DFT results

Compound	Symmetry	System	Functional	Remark	Result
AuAlTeSe	No. 129	-	DFT-r2SCAN	-	DOS within ~0.2 eV of EF 0.200 states/eV per atom
GeHf2C2Sn	No. 156	-	DFT-PBEsol	-	DOS within ~0.2 eV of EF 0.325 states/eV per atom
ordered Ba0.75Ca0.25	No. 225	-	DFT (LDA)	-	DOS within ~0.2 eV of EF 1.651 states/eV per atom
vanadium monoselenide	No. 225	-	DFT-PBEsol	not the ground state	DOS within ~0.2 eV of EF 1.515 states/eV per atom; mean Fermi speed 2.041 10⁵ m/s; spin polarisation of the electronic states near the Fermi level 82.99 %; Voigt–Reuss–Hill shear modulus 17.22 GPa; Young's modulus (Voigt–Reuss–Hill average) 48.18 GPa; elastic modulus C11 185.1 GPa
SnTiC2	No. 166	under biaxial strain of -1.2% in the (0001) plane	DFT-PBEsol	-	DOS within ~0.2 eV of EF 0.216 states/eV per atom; mean Fermi speed 5.259 10⁵ m/s; E(ε) − E(0) 5.613 meV/atom; mean in-plane normal stress in the tension-positive convention -5.883 GPa
W3Ag	No. 10	-	RPBE	-	DOS within ~0.2 eV of EF 0.665 states/eV per atom; mean Fermi speed 3.678 10⁵ m/s
NbSn2S6	No. 164	pressure: 2 GPa	rVV10	-	DOS within ~0.2 eV of EF 0.283 states/eV per atom
nickel monoaluminide	No. 129	at the lattice parameters of NiCu	DFT-PBE	-	DOS within ~0.2 eV of EF 0.504 states/eV per atom; mean Fermi speed 5.279 10⁵ m/s
ZrNbN2	P4/mmm	+2% uniaxial strain along [001]	rev-vdW-DF2	-	DOS within ~0.2 eV of EF 0.442 states/eV per atom; E(ε) − E(0) 7.120 meV/atom; uniaxial stress (+ tensile, − compressive) 10.32 GPa
Ru2NiGe2Si	No. 156	-	DFT-r2SCAN	-	DOS within ~0.2 eV of EF 0.927 states/eV per atom
L10 NiCu	-	-	MS2	doubtful	DOS within ~0.2 eV of EF 1.000 states/eV per atom
W5Co	Cmmm	at 7.5 GPa	r2SCAN+rVV10	-	DOS within ~0.2 eV of EF 0.592 states/eV per atom; spin polarisation of the electronic states near the Fermi level 6.88 %; highest spin moment of any atom 1.781 μB
RuNiBi2	No. 164	-	vdW-DF2	-	DOS within ~0.2 eV of EF 0.904 states/eV per atom
ReSeTe	-	two-dimensional (2D) nanosheet	revPBE	-	DOS within ~0.2 eV of EF 0.334 states/eV per atom
TiTaWMo	No. 35	-	revTPSS	-	DOS within ~0.2 eV of EF 1.021 states/eV per atom
LiHg3	No. 194	under biaxial strain of +1.2% in the (0001) plane	WC	-	DOS within ~0.2 eV of EF 0.286 states/eV per atom